Calculated properties

1. Rb3ScSi2O7 (P63/mmc, No. 194): r2SCAN shifted to the HSE06 gap refractive index for 589 nm light polarised normal to the c axis 1.71, n (E ∥ c, λ = 589 nm) 1.70
2. yttrium aluminum oxide (YAlO3) (Imma, No. 74): r2SCAN shifted to the HSE06 gap na(589 nm) 1.94, index of refraction for b-polarized light (589 nm) 1.91, n (E ∥ c, λ = 589 nm) 1.97; vs observed: YAlO3 (Pnma): refractive index = 1.95 (298 K, Ce-activated), refractive index = 1.95
3. Cs2LaYSe4 (P2/m): r2SCAN+rVV10 shifted to the HSE06 gap refractive index at 589 nm normal to the ab plane 2.33, index of refraction for b-polarized light (589 nm) 2.43, na(589 nm) 2.44
4. GePN3 (P21, No. 4): r2SCAN shifted to the HSE06 gap na(589 nm) 2.02, index of refraction for b-polarized light (589 nm) 2.03, refractive index at 589 nm normal to the ab plane 2.13